Task: estimate the GGA-PBEsol result for the band of the Si-O stretch of OH bonded to Si (mixed with the motion of the slab's own bonds; the lower in wavenumber of 2 such; 2 modes per cell) at the reacting site before the step O-H* + O-HfBr3* → (O)2HfBr2* + HBr (earlier: HfBr4 binds at O-H and loses Br as HBr) on a-SiO2 with 4.1 surface OH sites per nm² (A_cell = 1.5 nm²) (remark: not checked against measurements; one small patch, and a learned potential made the glass).
Answer: IR band intensity per simulation cell (electric field along the surface normal) 50 km/mol

Q: What does rev-vdW-DF2 give for the band of the symmetric C-H stretch of CH3 bonded to N (one mode per cell) at the reacting site after the step NMe2* → MeN=CH2* + H* (earlier: NMe2 is adsorbed alone) on bare molybdenum (110) substrate (A_cell = 1.1 nm²) (remark: not checked against measurements; the product may have lower forms)?
A: The IR band intensity per simulation cell (electric field along the surface normal) is 21 km/mol.

Task: estimate the r2SCAN+rVV10 result for the band of the Si-Si stretch of SiH3 bonded to Si (mixed with the Si-Si stretch of SiH2 bonded to two Si; motion of the slab's own bonds; one mode per cell) at the reacting site after the step Si2H6(g) → Si2H5* + H* (at an adatom and the nearest rest atom (bare Si and bare Si)) on clean silicon (111)-2×2 with adatoms (A_cell = 1.5 nm²) (remark: not checked against measurements; the product may have lower forms).
Answer: IR band intensity per simulation cell (electric field along the surface normal) 0.7 km/mol

Task: estimate the r2SCAN+rVV10 result for the band of the bend of OH bonded to two Hf (the 5th highest in wavenumber of 6 such; one mode per cell) on a-HfO2 with 6.7 surface OH sites per nm² (A_cell = 1.2 nm²) (remark: not checked against measurements; one small patch, and a learned potential made the glass).
Answer: IR band intensity per simulation cell (electric field along the surface normal) 30 km/mol